Computed values

Task: estimate the r2SCAN+rVV10 result for BaSb2 (Pc).
Answer: mean Ba Bader volume 29.6 Å3 and mean Sb Bader volume 40.3 Å3

Q: What does DFT-r2SCAN give for Sc₂SnS (R3̄m)?
A: The mean Sc Bader volume is 11.8 Å3, the mean Sn Bader volume is 34.9 Å3 and the mean S Bader volume is 24.5 Å3.

Q: What does DFT-r2SCAN give for AcRhTeO₆ (P312)?
A: The mean Rh Bader volume is 12.2 Å3, the mean Ac Bader volume is 22.7 Å3, the mean Te Bader volume is 8.8 Å3 and the mean O Bader volume is 14.3 Å3.

Task: estimate the DFT-r2SCAN result for Pd7AgSe2 (I4/mmm).
Answer: mean Pd Bader volume 16.9 Å3, mean Ag Bader volume 15.4 Å3 and mean Se Bader volume 16.6 Å3

Task: estimate the r2SCAN+U result for FePtO4 (Cmmm).
Answer: mean Fe Bader volume 7.5 Å3, mean Pt Bader volume 11.8 Å3 and mean O Bader volume 11.3 Å3

Q: What does r2SCAN+rVV10 give for Mg(HF)₂(AsF₆)₂ (P1̄)?
A: The mean Mg Bader volume is 4.6 Å3, the mean As Bader volume is 5.1 Å3, the mean H Bader volume is 0.9 Å3 and the mean F Bader volume is 14.4 Å3.

Task: estimate the DFT-r2SCAN result for CsNa₃PbO₄ (P1̄).
Answer: mean Cs Bader volume 33.7 Å3, mean Na Bader volume 9.2 Å3, mean Pb Bader volume 19.4 Å3 and mean O Bader volume 20.4 Å3

Q: What does DFT-r2SCAN give for CmIr₃P (I4mm)?
A: The average Bader volume of Cm is 17.6 Å3, the mean Ir Bader volume is 18.2 Å3 and the mean P Bader volume is 12.1 Å3.

Q: What does DFT-r2SCAN give for Nb₄GeB (P4/mcc)?
A: The mean Nb Bader volume is 15.8 Å3, the mean Ge Bader volume is 17.6 Å3 and the mean B Bader volume is 11.6 Å3.

Task: estimate the r2SCAN+rVV10 result for CrGeOS (Amm2).
Answer: mean Cr Bader volume 10.0 Å3, mean Ge Bader volume 17.9 Å3, mean O Bader volume 11.7 Å3 and mean S Bader volume 20.2 Å3

Q: What does DFT-r2SCAN give for Sc₆Co₂Pd (Immm)?
A: The mean Sc Bader volume is 14.6 Å3, the mean Co Bader volume is 24.5 Å3 and the mean Pd Bader volume is 35.2 Å3.

Q: What does DFT-r2SCAN give for AgGaAl₁₄ (Amm2)?
A: The mean Ag Bader volume is 21.0 Å3, the mean Ga Bader volume is 19.3 Å3 and the mean Al Bader volume is 15.5 Å3.

Task: estimate the r2SCAN+rVV10 result for SnCl2F2 (P-1).
Answer: mean Sn Bader volume 11.5 Å3, mean Cl Bader volume 33.7 Å3 and mean F Bader volume 14.9 Å3

Q: What does r2SCAN+rVV10 give for BaYS₂ (R3m)?
A: The mean Ba Bader volume is 27.9 Å3, the mean Y Bader volume is 15.3 Å3 and the mean S Bader volume is 30.0 Å3.

Q: What does DFT-r2SCAN give for BaCa₂ZnO₄ (Cmcm)?
A: The mean Ba Bader volume is 23.0 Å3, the mean Ca Bader volume is 11.8 Å3, the mean Zn Bader volume is 10.1 Å3 and the mean O Bader volume is 15.6 Å3.

Q: What does r2SCAN+rVV10 give for BiSb (R3m)?
A: The mean Bi Bader volume is 32.0 Å3 and the mean Sb Bader volume is 34.3 Å3.

Task: estimate the r2SCAN+rVV10 result for Cd2SnBr6 (C2/m).
Answer: mean Cd Bader volume 17.1 Å3, mean Sn Bader volume 23.2 Å3 and mean Br Bader volume 36.0 Å3

Q: What does DFT-r2SCAN give for La₂Pt₆AlGe (C2/m)?
A: The mean La Bader volume is 21.2 Å3, the mean Pt Bader volume is 23.6 Å3, the mean Al Bader volume is 5.8 Å3 and the mean Ge Bader volume is 14.3 Å3.

Q: What does DFT-r2SCAN give for Ti₃Pt₄Bi₂Sb₂ (I4̄2m)?
A: The mean Ti Bader volume is 11.0 Å3, the mean Pt Bader volume is 26.4 Å3, the mean Bi Bader volume is 28.4 Å3 and the mean Sb Bader volume is 24.0 Å3.

Task: estimate the r2SCAN+U result for Sr₃Mo₂O₇ (Immm).
Answer: mean Sr Bader volume 16.6 Å3, mean Mo Bader volume 10.0 Å3 and mean O Bader volume 13.5 Å3

Q: What does DFT-r2SCAN give for Sr₂N₂Br (C2/c)?
A: The mean Sr Bader volume is 18.6 Å3, the mean N Bader volume is 15.8 Å3 and the mean Br Bader volume is 37.5 Å3.

Task: estimate the DFT-r2SCAN result for MgHgO₂ (R3̄m).
Answer: mean Mg Bader volume 4.8 Å3, mean Hg Bader volume 20.1 Å3 and mean O Bader volume 14.2 Å3

Task: estimate the DFT-r2SCAN result for V₂MoRh₉ (R3m).
Answer: mean V Bader volume 9.2 Å3, mean Mo Bader volume 12.3 Å3 and mean Rh Bader volume 14.8 Å3

Q: What does DFT-r2SCAN give for La₂Co₃RuSi₄ (P4̄m2)?
A: The mean La Bader volume is 20.2 Å3, the mean Co Bader volume is 14.1 Å3, the mean Ru Bader volume is 19.8 Å3 and the mean Si Bader volume is 15.9 Å3.

Q: What does DFT-r2SCAN give for Mo₂SbSe₂ (P2₁/m)?
A: The mean Mo Bader volume is 15.1 Å3, the mean Sb Bader volume is 26.1 Å3 and the mean Se Bader volume is 22.7 Å3.

Task: estimate the DFT-r2SCAN result for Zr3Pd4Ge4 (Immm).
Answer: mean Zr Bader volume 14.9 Å3, mean Pd Bader volume 17.9 Å3 and mean Ge Bader volume 17.8 Å3

Task: estimate the DFT-r2SCAN result for VIr₂Zn (P4/mmm).
Answer: mean V Bader volume 8.5 Å3, mean Ir Bader volume 18.0 Å3 and mean Zn Bader volume 10.2 Å3

Q: What does DFT-r2SCAN give for TiNbB₃ (Cmcm)?
A: The mean Ti Bader volume is 8.4 Å3, the mean Nb Bader volume is 12.9 Å3 and the mean B Bader volume is 9.1 Å3.

Task: estimate the DFT-r2SCAN result for BaInSn (P6̄m2).
Answer: mean Ba Bader volume 31.3 Å3, mean In Bader volume 35.1 Å3 and mean Sn Bader volume 39.9 Å3

Task: estimate the DFT-r2SCAN result for CeIr₂P₂ (P4/nmm).
Answer: mean Ce Bader volume 18.1 Å3, mean Ir Bader volume 18.3 Å3 and mean P Bader volume 14.0 Å3

Q: What does DFT-r2SCAN give for Y₆Si₂AsS₃ (C2/m)?
A: The mean Y Bader volume is 15.7 Å3, the mean Si Bader volume is 33.0 Å3, the mean As Bader volume is 32.4 Å3 and the mean S Bader volume is 29.1 Å3.

Q: What does DFT-r2SCAN give for Rh6Zn5In (Immm)?
A: The mean Rh Bader volume is 16.5 Å3, the mean Zn Bader volume is 10.7 Å3 and the mean In Bader volume is 13.5 Å3.